Compound; System; Theory; Remark; Result
hydroxylated α-Al2O3(0001), with 15.3 bridging OH per nm²; "Cl atom (in AlCl2; bonded to Al; accepting an H bond from O; one of 2 alike) of the adsorbed product of the step O-H* + AlCl3 → O-AlCl2* + HCl, coverage 0.73 per nm²"; PBEsol ΔSCF on r²SCAN+rVV10 geometries; "its lab check passed, but had no case like this; the product may have lower forms"; EB(Cl 2p3/2) (adsorbate-free surface E_vac = 0, calibrated to one experimental line) 202.46 eV
neutral K atom interacting with a neutral Sc atom in vacuum; lowest-energy state found, zero impact parameter, as a function of c.m. collision energy; scalar-relativistic Hartree-Fock; not checked against measurements; "r_min at 3 eV 2.233 Å; r_min at 10 eV 1.719 Å; r_min at 30 eV 1.357 Å; r_min at 100 eV 0.985 Å; r_min at 300 eV 0.727 Å; r_min at 1000 eV 0.4782 Å"
polar orthorhombic Hf₀.₅Zr₀.₅O₂ with both Sn substitution (6.25% of cation sites) and uncompensated O-site vacancies (1.56% of O sites); σ = 0, Hf₁₅Zr₁₅Sn₂O₆₃ SQS (one configuration), lowest path found for P reversal of 32 f.u., no constraint on the path; r²SCAN+rVV10; "not checked against measurements; may be too low; the saddle is unconfirmed; a path that begins at a vacancy wasn't tried"; ferroelectric switching energy barrier 74.5 meV per formula unit
baddeleyite (zirconium oxide); Cd_{Zr}, charge 0, atom: O with 1 O at 1.48 Å and 3 Zr at 2.23 to 2.29 Å, 4.5 Å from the defect; HSE06 ΔSCF on r²SCAN geometries; such values missed their lab check; "O 1s core-level shift relative to the same site in the perfect crystal 3.19 eV; O 1s core-level binding energy shift relative to the average over O sites in the perfect crystal 2.94 eV"